Computed values

1. Fe2Ni4SeS3 [#8]: r²SCAN mean bond length between the Ni site and its 10 nearest neighbours 2.554 angstrom